{"formula": "AgZn2GaS4", "sg": "Ama2", "xc": "r2SCAN-L", "calculated energy gap [eV]": 0.61}
{"formula": "AgAl2Ni6", "sg": "No. 69", "case": "on the lattice of Pd6AgAl2", "xc": "DFT-HSE06", "calculated energy gap [eV]": 0.00}
{"formula": "Na2Sb2Th", "sg": "No. 164", "case": "+1.5% shear strain between [1-100] and [11-20]", "xc": "DFT-HSE06", "calculated energy gap [eV]": 1.19}
{"formula": "F2O6P2Ti", "sg": "No. 147", "xc": "DD-RSH-CAM", "calculated energy gap [eV]": 7.32}
{"formula": "AsIn6N4P", "sg": "No. 156", "case": "-2% biaxial strain in the (0001) plane", "xc": "mBEEF", "calculated energy gap [eV]": 0.00}
{"formula": "C8H12S4", "sg": "No. 2", "case": "at 1 GPa", "xc": "r2SCAN+rVV10", "calculated energy gap [eV]": 1.66}
{"formula": "GaGeV4", "sg": "No. 123", "xc": "DFT (LDA)", "calculated energy gap [eV]": 0.00}
{"formula": "Al3Cu3Ru", "sg": "No. 160", "xc": "DFT-r2SCAN", "calculated energy gap [eV]": 0.00}
{"formula": "ordered Bi2S0.5Te2.5", "sg": "No. 8", "case": "+2.25% shear strain between [010] and [001]", "xc": "HSEsol", "calculated energy gap [eV]": 0.80}
{"formula": "rock salt MgTe", "xc": "M11", "calculated energy gap [eV]": 5.90, "measured": "MgTe (phase not stated): band gap = 3.49 eV"}
{"formula": "Al2O6SrZr", "sg": "No. 123", "xc": "HSEsol", "calculated energy gap [eV]": 3.05}
{"formula": "Ag2GeS2Te", "sg": "Imm2", "case": "+3% shear strain between [001] and [100]", "xc": "DFT-HSE06", "calculated energy gap [eV]": 1.06}